Simulation summary

URh2Ge2 (P4/nmm, No. 129), (1 0 0) slab, slab thickness = 6.2 Å; PBEsol (remark: not the ground state; doubtful: the cell's symmetry or starting geometry may have kept it from a lower structure); magnetic moment: 0.52 μB/atom
copper molybdate (CuMoO4) (Cmcm, No. 63), (1 1 0) slab, slab thickness = 9.6 Å; HISS (remark: doubtful: the cells may be in different spin or electronic states, so their differences needn't come from the stated change); magnetic moment: 0.17 μB/atom
IrNi4 (I4/m, No. 87), (1 0 1) slab, slab thickness = 9.0 Å; r2SCAN; magnetic moment: 0.81 μB/atom
U2PN2 (I4/mmm); r2SCAN; magnetic moment: 0.60 μB/atom
Cr3Pd2, thin (110)-oriented layer, t ≈ 8 Å, outermost Cr atoms replaced with Ta; rev-vdW-DF2; magnetic moment: 0.04 μB/atom
MnCoGa (I4mm, No. 107), (1 1 0) slab, slab thickness = 4.2 Å; HSE06; magnetic moment: 1.81 μB/atom
Ba3IrO6, thin (010)-oriented layer, roughly 12 angstroms thick, using the ordered phase's crystallographic axes, outermost oxygen atoms replaced by selenium; r2SCAN; magnetic moment: 0.20 μB/atom
TaCo4Al3 (I4/mmm, No. 139); PBEsol; magnetic moment: 0.26 μB/atom
potassium manganese chloride (KMnCl3) (P4/mbm, No. 127); DD-r2SCANH (remark: not the ground state); magnetic moment: 1.00 μB/atom
Fe5Co6Al, thin (001)-oriented layer, ~12 Å slab cut parallel to the {110} planes of the cubic parent structure; HSE06; magnetic moment: 2.08 μB/atom
VSiSb (P4/nmm), (100) surface, 5.3 Å film; PBEsol; magnetic moment: 0.26 μB/atom
PtPdNi2 (R-3m, No. 166); r2SCAN; magnetic moment: 0.60 μB/atom
CoNi2, (001) film, about 12 Å thick ({111} on the underlying cubic axes), with Pt for the outermost Ni; PBEsol; magnetic moment: 0.89 μB/atom
Ni8In (I4/mmm, No. 139), (1 0 0) slab, slab thickness = 7.6 Å; BEEF-vdW; magnetic moment: 0.45 μB/atom
MgCoO3 (R-3, No. 148), (10-11) slab, slab thickness = 8.1 Å; WC; magnetic moment: 0.40 μB/atom
NiC4N2H8O4 (C2/m, No. 12), free-standing 2D crystal, 2 monolayers; r2SCAN+rVV10; magnetic moment: 0.11 μB/atom
Na2UO3 (C2/m, No. 12); HISS; magnetic moment: 0.33 μB/atom
RhCo3 (Pm-3m, No. 221), (3 1 1) slab, slab thickness = 6.5 Å; BLYP; magnetic moment: 1.56 μB/atom
Ta2MoCo9 (P-3m1), (0001) surface, 6.2 Å film; HSE06; magnetic moment: 0.99 μB/atom
Fe3Co2Ni7 (C2, No. 5); HSEsol; magnetic moment: 1.55 μB/atom
TiCoNiCu (P4mm, No. 99); OFR2; magnetic moment: 0.10 μB/atom
Co3Pt4Ni2, (100) film, about 8 Å thick (on the ordered crystal's own axes), with Cu for the outermost Pt; r2SCAN; magnetic moment: 0.97 μB/atom
CrRh2Te4 (C2/m, No. 12), (1 1 0) slab, slab thickness = 11.3 Å; r2SCAN; magnetic moment: 0.57 μB/atom
CuFeSb (R3m, No. 160), (11-20) slab, slab thickness = 6.1 Å; HSE06 (remark: doubtful: the cells may differ in a second way, such as a distortion that only some of them made, so their differences needn't come from the stated change); magnetic moment: 1.00 μB/atom
Ir2Rh, thin (001)-oriented layer, t ≈ 11 Å, outermost Rh atoms replaced with Co; PBEsol; magnetic moment: 0.17 μB/atom
GdCd2 (P6/mmm, No. 191); LDA+U+SOC; magnetic moment: 2.50 μB/atom
Li2RuSnO6 (Pnn2, No. 34), (1 0 0) slab, slab thickness = 9.8 Å; r2SCAN; magnetic moment: 0.20 μB/atom
ErMn2Ge2 (I4/mmm, No. 139), (1 0 0) slab, slab thickness = 7.8 Å; PBEsol; magnetic moment: 1.37 μB/atom
Cs4RuO4 (I4/m, No. 87), (1 0 0) slab, slab thickness = 17.0 Å; HISS (remark: not the ground state); magnetic moment: 0.22 μB/atom
RhPt, (10-11) film, about 9 Å thick ({533} on the underlying cubic axes), with Co for the outermost Pt; HSE06; magnetic moment: 1.20 μB/atom
RhAg2F8 (C2/m, No. 12), (1 0 0) slab, slab thickness = 14.5 Å; r2SCAN (remark: doubtful: the cells may be in different spin or electronic states, so their differences needn't come from the stated change); magnetic moment: 0.19 μB/atom
Ru2CuAl3, thin (010)-oriented layer, roughly 12 Å in thickness, a {110} face of the cubic parent, outermost ruthenium substituted with cobalt; PBEsol; magnetic moment: 0.08 μB/atom